When Ag₇Cu₃ [C2/m] (at 4 GPa) is calculated with r2SCAN, the volume is 15 Å³ per atom. When TaIr [P4/nmm] is calculated with SCAN+rVV10, the density of states within about 0.2 eV of the Fermi level is 0.792 states/eV per atom and the mean Fermi velocity is 4.748 10⁵ m/s. When Ba2BiSbO6 [R-3] (-0.5% biaxial strain in the (0001) plane) is calculated with r2SCAN, the computed band gap is 2.3 eV. We ran SevenNet-0 (machine-learned potential) on RbAuC2 [P42/mmc] and found that its volume is 28 Å³ per atom. We ran LDA on Pt2Mo-type VNi₂ [Immm] and found that its density of states within about 0.2 eV of the Fermi level is 0.812 states/eV per atom and its mean Fermi velocity is 3.681 10⁵ m/s. When Ba2Cu2Cd2O5 [C2/m] is calculated with r2SCAN, the volume is 15 Å³ per atom. When TaTiMn₄B₂ [Amm2] (+0.8% [100] uniaxial strain) is calculated with PBEsol, the longest distance from B to its first shell of neighbours is 2.510 Å and the mean transverse strain is -0.197 %. We ran PET-OMAD-S (machine-learned potential) on Nb₄Al₃ [I4/mmm] and found that its shear modulus (Hill average) is 40.76 GPa, its Young's modulus (Hill average) is 110.6 GPa, its elastic constant C11 is 162.0 GPa, its elastic constant C12 is 135.2 GPa, its elastic constant C13 is 86.13 GPa and its elastic constant C33 is 222.9 GPa.